Simulation summary

With LDA, we obtain for In4NP2Sb (space group P3m1) (P3m1 order with 30% unlike pairs) a DOS near EF (about ±0.4 eV) of 0.128 states/eV per atom.
Calculations on RuTe₅ (space group Cmmm) with PBEsol yield a mean atomic volume of 27.3 Å3/atom.